DFT results

With r2SCAN+rVV10, we obtain for the reaction O-HfCl3* + H2O + H2O → O-HfCl2(OH)* + HCl + H2O (co-reactant's ligand exchange; following O-H* + HfCl4 → O-HfCl3* + HCl; the grafted Hf is bonded to one O and one OH of the surface) on hydroxylated α-cristobalite SiO$_{2}$(101) with 4.9 single silanols per nm² (1.63 nm² cell) (remark: not checked against measurements) a joint adsorption energy of the two molecules in the pre-reaction state, bound if negative of -1.93 eV, a reaction energy after desorption of the gaseous product, relative to the separated reactants of 0.23 eV, an energy of reaction from isolated reactants to adsorbed products, before any product desorbs of -0.64 eV and an energy required to desorb both gaseous products of 0.87 eV.